Computed values

Formula; Space group; Functional; Remark; D(E) averaged from about 0.2 eV below to about 0.2 eV above E_F [states/eV per atom]; Spin polarisation near the Fermi level [%]; max. atomic spin moment m_s [Bohr magnetons]
Al2 Fe1 In1 Rh4; P4/mmm, #123; optB88-vdW; not the ground state; 0.582; -63.82; 3.093